- O5 Ti2 V1 (space group C2/c, no. 15): PET-OMat corrected by r²SCAN, by classical dynamics at 300 K coefficient of linear thermal expansion (CLTE) at 300 K from MD simulations using a DFT-corrected machine-learning potential 8.2 ×10⁻⁶ K⁻¹
- ReO3-type calcium hexafluorozirconate: PET-MAD corrected by r²SCAN, by classical dynamics at 300 K coefficient of linear thermal expansion (CLTE) at 300 K from MD simulations using a DFT-corrected machine-learning potential -10.5 ×10⁻⁶ K⁻¹
- Ca1 F6 Nb1 (space group R-3m, no. 166): PET-OMat corrected by r²SCAN, by classical dynamics at 300 K coefficient of linear thermal expansion (CLTE) at 300 K from MD simulations using a DFT-corrected machine-learning potential -1.7 ×10⁻⁶ K⁻¹
- F6 V1 Zr1 (space group Fm-3m, no. 225): PET-OMat corrected by r²SCAN, by classical dynamics at 300 K coefficient of linear thermal expansion (CLTE) at 300 K from MD simulations using a DFT-corrected machine-learning potential -5.3 ×10⁻⁶ K⁻¹
- terbium phosphate (space group P2_1/c, no. 14): PET-OMat corrected by r²SCAN, by classical dynamics at 300 K coefficient of linear thermal expansion (CLTE) at 300 K from MD simulations using a DFT-corrected machine-learning potential 10.1 ×10⁻⁶ K⁻¹
- Mn1 O8 Pd3 (space group R-3m, no. 166): PET-OMat corrected by r²SCAN, by classical dynamics at 300 K coefficient of linear thermal expansion (CLTE) at 300 K from MD simulations using a DFT-corrected machine-learning potential 6.6 ×10⁻⁶ K⁻¹